DFT results

The (10-10) surface of SrIrZn2 [P63/mmc] (3.7 Å film) was studied in DFT-PBEsol (remark: doubtful), where its density of states within about 0.2 eV of the Fermi energy equals 0.322 states/eV per atom.
Within DFT-PBEsol, a (100)-oriented surface of TiPt₈ [I4/mmm, no. 139] (film 12.4 angstroms in thickness) is found to have a calculated energy band gap of 0.00 eV.
Within DFT (r2SCAN), the (100) surface of BaRh2GaAs [I4mm] (8.4 Å film) is found to have a surface energy γ of 1.10 J/m².
A (010) film of La6Ag5Al (about 8 Å thick ({110} on the underlying cubic axes), with Zn for the outermost Ag) was studied in DFT-PBEsol, where its work function φ equals 3.10 eV.
Within HISS, As substituting for N in Sc3InN2 [P63/mmc] (1 in 12) (remark: doubtful) is found to have a density of states within about 0.4 eV of the Fermi energy of 0.258 states/eV per atom.
Within MS1, a (100)-oriented surface of BaPt₂Al₂ [P4/nmm, no. 129] (film 11.1 angstroms in thickness) is found to have a work function φ of 3.28 eV.
Within hybrid DFT (HSE06), a neutral Ti-on-Nb antisite (Ti_Nb) (8-fold site) in Ti₄Nb₃Pd [Pmmm, no. 47] (32-atom simulation cell) is found to have a density of states within about 0.4 eV of the Fermi energy of 1.069 states/eV per atom.
Within DFT (LDA), a (001)-oriented surface of BaCa [P4/nmm, no. 129] (film 9.0 angstroms in thickness) (remark: doubtful: it includes the strain energy of another functional's geometry) is found to have a surface energy γ of 0.67 J/m².
A F substitutional on O (F_O) (site 1 of 4) in Sc₂PbZrO₆ [Pmn2₁, no. 31] (substitution level 1/24) was studied in hybrid DFT (HSE06), where its calculated width of the largest electronic gap close to EF equals 2.866 eV, its calculated E_gap (HOMO-LUMO) equals 1.360 eV, its total spin moment ms of the cell equals 1 μ_B and its maximum site-projected spin moment equals 0.216 μ_B.
Within hybrid DFT (HSE06), Ba₂MgSeO₆ [Fm3̄m, no. 225] (remark: doubtful) is found to have an orientationally averaged effective hole mass (harmonic average) of 1.436 m₀.
Y₉Al₃N₂ [P3̄m1, no. 164] was studied in DFT (r2SCAN), where its density of states within about 0.4 eV of the Fermi energy equals 0.676 states/eV per atom.
A (110)-oriented surface of Sn₃AsTe₂ [I4/mmm, no. 139] (film 12.1 angstroms in thickness) was studied in hybrid DFT (HSE06), where its work function φ equals 4.47 eV.